{"formula": "NbTa7N4", "sg": "P3m1", "xc": "BEEF-vdW", "density of states within about 0.4 eV of the Fermi level [states/eV per atom]": 0.432}
{"formula": "Al2Co3WTi2Ge", "sg": "Pm", "xc": "DFT (PBEsol)", "density of states within about 0.4 eV of the Fermi level [states/eV per atom]": 0.773}
{"formula": "ZnAg2Pd2", "sg": "I4/mmm", "xc": "SG4", "density of states within about 0.4 eV of the Fermi level [states/eV per atom]": 0.269}
{"formula": "1T-NbSe2", "sg": "P-3m1", "case": "substitutional Pb on the Nb site, 11.1% Pb-doped", "xc": "r2SCAN+rVV10", "remark": "doubtful: a reported test of magnetic order or of stability may not show what is said of it", "density of states within about 0.4 eV of the Fermi level [states/eV per atom]": 0.387}
{"formula": "Ni3Si", "sg": "Pm-3m", "case": "Pt substituting for Ni, 1 in 24", "xc": "r2SCAN+rVV10", "density of states within about 0.4 eV of the Fermi level [states/eV per atom]": 0.588}
{"formula": "Rh6MnSiAs3", "sg": "P-6m2", "case": "neutral Rh vacancy (4-fold site), 33-atom simulation cell", "xc": "r2SCAN+rVV10", "density of states within about 0.4 eV of the Fermi level [states/eV per atom]": 0.444, "spin polarisation near the Fermi level [%]": -5.58, "net spin moment of the cell [μB]": 13.62, "largest spin moment on one atom [μB]": 4.495}
{"formula": "Zn2Co6C", "sg": "P4/mmm", "xc": "optPBE-vdW", "density of states within about 0.4 eV of the Fermi level [states/eV per atom]": 1.160, "spin polarisation near the Fermi level [%]": -61.47, "largest spin moment on one atom [μB]": 1.501}
{"formula": "HfTa3N6", "sg": "P21/m", "case": "S substituting for N (site 6 of 6), 1 in 24", "xc": "r2SCAN meta-GGA", "density of states within about 0.4 eV of the Fermi level [states/eV per atom]": 0.224}